PET-OMAD-S (machine-learned potential) run on LuLi4Ag [P6/mmm] (remark: doubtful: the cell and its end members may not have kept one structure) finished: mixing energy relative to LuAg₅ and LuLi₅ in the C2/m structure = -55.95 meV/atom